DFT results

| compound | system | method | remark | coverage-induced shift of the transition-state energy from its clean-surface value, both relative to the gas phase [eV] |
|---|---|---|---|---|
| splitting of surface-bound HCHO into surface-bound HCO and H on the molybdenum (110) surface already carrying 2.3 cyclopentadienyl ligands per square nanometer | A = 1.75 nm² | RPBE//rev-vdW-DF2 | the clean surface's cell may differ in width | 0.23 |